According to r2SCAN, rhombohedral Ti2Si5C5Sn2 in R3m has a DOS within ~0.4 eV of E_F of 0.316 states/eV per atom, a spin polarisation of the electronic states near the Fermi level of 6.86 % and a largest local spin magnetic moment μ_spin of 0.226 μ_B.
According to vdW-DF2, Ta2Ni2GeSi in Pmc21 has a DOS within ~0.4 eV of E_F of 0.617 states/eV per atom.
At the TM level, La6CuAuAl6Si4 in P-62m shows a DOS within ~0.4 eV of E_F of 0.464 states/eV per atom.
According to PBEsol, monoclinic RuInO4 in P21/c (+1.5% biaxial strain in the (001) plane) has a DOS within ~0.4 eV of E_F of 0.607 states/eV per atom, a spin polarisation of the electronic states near the Fermi level of -6.26 % and a largest local spin magnetic moment μ_spin of 0.647 μ_B.
At the v2-sregTM level, cubic Ag2ZnO4 in Fd-3m (remark: doubtful: a missing or small moment may come from starting with too little spin, or none) shows a DOS within ~0.4 eV of E_F of 1.028 states/eV per atom.
According to vdW-DF3-opt1, trigonal Ti7W6O30 in P3 has a DOS within ~0.4 eV of E_F of 0.285 states/eV per atom.
At the PBEsol+SOC level, orthorhombic PtNi6AgAl8 in Cmmm shows a DOS within ~0.4 eV of E_F of 0.378 states/eV per atom.
At the HSE06 level, hexagonal WTa3Te8 in P-6m2 (at 2 GPa) shows a DOS within ~0.4 eV of E_F of 0.427 states/eV per atom.
At the r2SCAN level, rhombohedral Zr2Ti5C3N4 in R3m (+2.4% biaxial strain in the (0001) plane, other dimensions held) shows a DOS within ~0.4 eV of E_F of 0.328 states/eV per atom, a ΔE vs. the undeformed cell of 22.39 meV per atom and an average in-plane stress (tensile positive) of 13.72 GPa.
According to rSCAN, CoNi7Si2Ge2 in Pm has a DOS within ~0.4 eV of E_F of 0.436 states/eV per atom.
According to r2SCAN, rhombohedral Ag4Co3IrTe8 in R-3m has a DOS within ~0.4 eV of E_F of 0.277 states/eV per atom.
According to vdW-DF-cx+SOC, tetragonal Co4Pd4Pt5 in I4/m has a DOS within ~0.4 eV of E_F of 1.183 states/eV per atom, a largest local spin magnetic moment μ_spin of 1.923 μ_B and a maximum on-site orbital magnetic moment (absolute value) of 0.071 μ_B.
At the OFR2 level, Hf3TiC2S2 in P-3m1 (-1.2% biaxial strain in the (0001) plane) (remark: doubtful: the average over energy may be far from the value at the Fermi level itself, and can even change the other way) shows a DOS within ~0.4 eV of E_F of 0.215 states/eV per atom.
At the HSE06 level, orthorhombic FeCoNi in Pnma shows a DOS within ~0.4 eV of E_F of 0.284 states/eV per atom, a spin polarisation of the electronic states near the Fermi level of -23.37 % and a largest local spin magnetic moment μ_spin of 3.398 μ_B.
According to PBEsol, cubic SnTe2 in Fd-3m has a DOS within ~0.4 eV of E_F of 0.678 states/eV per atom.
According to LDA, tetragonal Ta8GaP3 in P422 has a DOS within ~0.4 eV of E_F of 0.581 states/eV per atom.
At the r2SCAN+D4 level, C4N5Se3 in P-1 (at 4.5 GPa) shows a DOS within ~0.4 eV of E_F of 0.149 states/eV per atom.
According to SCAN+rVV10, orthorhombic FeAg3F7 in Cmmm has a DOS within ~0.4 eV of E_F of 0.341 states/eV per atom, a spin polarisation of the electronic states near the Fermi level of 59.54 % and a largest local spin magnetic moment μ_spin of 4.254 μ_B.
At the TASK level, orthorhombic CuInSnTe4 in Imma shows a DOS within ~0.4 eV of E_F of 0.362 states/eV per atom.
According to r2SCAN, monoclinic NiV2S4 in C2/m (on the lattice of NiAl2S4) has a DOS within ~0.4 eV of E_F of 0.293 states/eV per atom, a spin polarisation of the electronic states near the Fermi level of 76.15 % and a largest local spin magnetic moment μ_spin of 1.821 μ_B.
According to r2SCAN+rVV10, trigonal NbPt4S6Se4 in P3m1 (+1.6% uniaxial strain along [11-20]) has a DOS within ~0.4 eV of E_F of 0.208 states/eV per atom, a ΔE vs. the undeformed cell of 2.207 meV per atom and a uniaxial normal stress (compression negative) of 2.198 GPa.
At the vdW-DF-cx level, orthorhombic Cu2GeSe3 in Fdd2 shows a DOS within ~0.4 eV of E_F of 0.178 states/eV per atom.
According to HSE06, Mg4NiPtS8 in C2/m (+1.6% uniaxial strain along [100], other dimensions held) (remark: doubtful: the average over energy may be far from the value at the Fermi level itself, and can even change the other way) has a DOS within ~0.4 eV of E_F of 0.147 states/eV per atom.
At the r2SCAN+D3(BJ) level, tetragonal Sr2TiRuO6 in P4/mmm (P4/mmm order with 67% unlike pairs) shows a DOS within ~0.4 eV of E_F of 0.362 states/eV per atom.
At the optB88-vdW level, hexagonal CaGaSn in P63/mmc shows a DOS within ~0.4 eV of E_F of 0.180 states/eV per atom.
According to PBEsol, tetragonal Ba4Pb3O10 in I4/mmm has a DOS within ~0.4 eV of E_F of 0.456 states/eV per atom.
According to rev-vdW-DF2, monoclinic NbCrSe5 in P21/m has a DOS within ~0.4 eV of E_F of 0.314 states/eV per atom, a spin polarisation of the electronic states near the Fermi level of 48.99 % and a largest local spin magnetic moment μ_spin of 2.732 μ_B.
At the vdW-DF-cx level, orthorhombic Fe5Al2Si in Fmmm shows a DOS within ~0.4 eV of E_F of 0.757 states/eV per atom and a largest local spin magnetic moment μ_spin of 2.020 μ_B.
At the AM05 level, Cu3Ag6In2 in C2/m (on the lattice of Au3Ag6In2) shows a DOS within ~0.4 eV of E_F of 0.296 states/eV per atom.
At the r2SCAN level, monoclinic Ce2MnIr2 in C2/m shows a DOS within ~0.4 eV of E_F of 1.504 states/eV per atom, a spin polarisation of the electronic states near the Fermi level of 41.05 % and a largest local spin magnetic moment μ_spin of 3.697 μ_B.
According to r2SCAN, Ba6NiCu in P-31c has a DOS within ~0.4 eV of E_F of 0.939 states/eV per atom, an arithmetic mean of the Voigt and Reuss shear moduli of 6.83 GPa, an aggregate Young's modulus Y (VRH) of 17.14 GPa, an elastic stiffness coefficient c11 of 20.75 GPa, an elastic stiffness coefficient c12 of 6.94 GPa and an elastic stiffness coefficient c13 of 5.78 GPa.
According to PBEsol, orthorhombic MnNi5Ag6 in Immm has a DOS within ~0.4 eV of E_F of 1.106 states/eV per atom, a spin polarisation of the electronic states near the Fermi level of -27.33 %, an arithmetic mean of the Voigt and Reuss shear moduli of 51.60 GPa, an aggregate Young's modulus Y (VRH) of 139.2 GPa, a largest local spin magnetic moment μ_spin of 3.869 μ_B and a Poisson's ratio from the Hill-averaged bulk and shear moduli of 0.348.